LDA run on TiCoSi (P4/nmm) finished: average DOS within approximately ±0.4 eV of the Fermi level = 0.741 states/eV per atom
optB86b-vdW run on MoPt4 (I4/m) finished: average DOS within approximately ±0.4 eV of the Fermi level = 0.920 states/eV per atom
SG4 run on Y6Zn3AlGa2 (Immm) finished: average DOS within approximately ±0.4 eV of the Fermi level = 0.628 states/eV per atom, alloy formation enthalpy from the Fm-3m parent compounds Y2ZnAl and Y2ZnGa = -0.858 meV per atom
r2SCAN-L run on Sr3NbSn2O9 (P-3m1) finished: average DOS within approximately ±0.4 eV of the Fermi level = 0.450 states/eV per atom
PBEsol+D3(BJ) run on CdSe (cadmium selenide) (Fm-3m) finished: average DOS within approximately ±0.4 eV of the Fermi level = 0.291 states/eV per atom
LDA run on Cu2NiSiSe4 (Fmm2) finished: average DOS within approximately ±0.4 eV of the Fermi level = 0.645 states/eV per atom, largest single-site spin moment (m_max) = 0.000 Bohr magnetons
r2SCAN+SOC run on YGe2 (P21/m) (remark: doubtful) finished: average DOS within approximately ±0.4 eV of the Fermi level = 0.363 states/eV per atom
MS-B86bl run on FeMn4 (I4/m) finished: average DOS within approximately ±0.4 eV of the Fermi level = 0.931 states/eV per atom, largest single-site spin moment (m_max) = 2.144 Bohr magnetons
HISS run on Hf2PdSi2 (Immm) finished: average DOS within approximately ±0.4 eV of the Fermi level = 0.379 states/eV per atom
MGGAC run on Cu4Ni2Sn3Sb3 (R32), +2% biaxial strain in the (11-20) plane finished: average DOS within approximately ±0.4 eV of the Fermi level = 0.390 states/eV per atom
r²SCAN run on Lu3ScHf2C4 (C2) finished: average DOS within approximately ±0.4 eV of the Fermi level = 0.351 states/eV per atom, highest Γ-point phonon frequency of the simulation cell = 621.2 cm^-1, alloy formation enthalpy from the Immm parent compounds Sc2HfC2 and Lu2HfC2 = 5.003 meV per atom
r²SCAN run on CoCuSn2 (P-3m1) finished: average DOS within approximately ±0.4 eV of the Fermi level = 0.607 states/eV per atom, highest Γ-point phonon frequency of the simulation cell = 245.1 cm^-1
PBEsol run on Ca3YLu2Ni6 (Cmmm), on the lattice of Ca3YLu2Rh6 finished: average DOS within approximately ±0.4 eV of the Fermi level = 0.597 states/eV per atom
PBEsol run on Ca2Co4B4ON (Cmmm), +2.4% uniaxial strain along [100], other dimensions held finished: average DOS within approximately ±0.4 eV of the Fermi level = 0.548 states/eV per atom, strain energy per atom = 6.350 meV per atom, uniaxial stress (tension positive) = 8.013 GPa
r2SCAN+SOC run on Cu5Sn (P2/m) finished: average DOS within approximately ±0.4 eV of the Fermi level = 0.268 states/eV per atom
LDA run on Ni9Cu2Ag (C2/m) finished: average DOS within approximately ±0.4 eV of the Fermi level = 1.394 states/eV per atom, spin polarization ratio near the Fermi energy = -50.43 %, largest single-site spin moment (m_max) = 0.623 Bohr magnetons
HSEsol run on Mn2BiSe (C2/m) finished: average DOS within approximately ±0.4 eV of the Fermi level = 0.186 states/eV per atom, spin polarization ratio near the Fermi energy = 29.05 %, largest single-site spin moment (m_max) = 4.555 Bohr magnetons
HSE12s run on YAl (Pm-3m) finished: average DOS within approximately ±0.4 eV of the Fermi level = 0.340 states/eV per atom
r²SCAN run on ScInBiO2 (I4mm) finished: average DOS within approximately ±0.4 eV of the Fermi level = 0.194 states/eV per atom, highest Γ-point phonon frequency of the simulation cell = 681.6 cm^-1
r2SCAN+SOC run on SrY2Ag2Au (I4mm) finished: average DOS within approximately ±0.4 eV of the Fermi level = 0.629 states/eV per atom
r²SCAN run on Sr2MgAl3 (Cm) finished: average DOS within approximately ±0.4 eV of the Fermi level = 0.425 states/eV per atom, highest Γ-point phonon frequency of the simulation cell = 284.4 cm^-1
optB86b-vdW run on WPt2Ni (P4/mmm) finished: average DOS within approximately ±0.4 eV of the Fermi level = 1.304 states/eV per atom, spin polarization ratio near the Fermi energy = 6.39 %, largest single-site spin moment (m_max) = 0.462 Bohr magnetons
r²SCAN run on Nb6AlIn2C3 (Cm) finished: average DOS within approximately ±0.4 eV of the Fermi level = 0.368 states/eV per atom, highest Γ-point phonon frequency of the simulation cell = 632.0 cm^-1, alloy formation enthalpy from the R3m parent compounds Nb2InC and Nb2AlC = 10.36 meV per atom
HISS run on Hf3NbRu2 (I-4m2) finished: average DOS within approximately ±0.4 eV of the Fermi level = 0.449 states/eV per atom
BEEF-vdW run on Hf3Nb3Au2 (R32) finished: average DOS within approximately ±0.4 eV of the Fermi level = 0.762 states/eV per atom, alloy formation enthalpy from the Pm-3n parent compounds Nb3Au and Hf3Au = -52.97 meV per atom
HISS run on Sc4HfTiIn6 (I4/mmm) finished: average DOS within approximately ±0.4 eV of the Fermi level = 0.316 states/eV per atom, spin polarization ratio near the Fermi energy = 25.04 %, largest single-site spin moment (m_max) = 0.591 Bohr magnetons
r²SCAN run on Pt2AlGaGe2 (P-4m2) (remark: doubtful) finished: average DOS within approximately ±0.4 eV of the Fermi level = 0.338 states/eV per atom
HSE06 run on ZrTaMo3 (Fmm2) finished: average DOS within approximately ±0.4 eV of the Fermi level = 0.683 states/eV per atom
r2SCAN+D3(BJ)-ATM run on W2Ti2GeSi7 (P4mm) finished: average DOS within approximately ±0.4 eV of the Fermi level = 0.311 states/eV per atom
PBEsol run on Ta5VC6 (P-3m1) finished: average DOS within approximately ±0.4 eV of the Fermi level = 0.353 states/eV per atom, G_VRH = 228.5 GPa, Hill-averaged Young's modulus = 559.2 GPa, C11 = 627.7 GPa, C12 = 174.0 GPa, C13 = 213.1 GPa
SCAN run on Al3GaN2AsSb (Pmm2) finished: average DOS within approximately ±0.4 eV of the Fermi level = 0.155 states/eV per atom
vdW-DF3-opt1 run on InGa5P3Bi3 (P3m1) finished: average DOS within approximately ±0.4 eV of the Fermi level = 0.193 states/eV per atom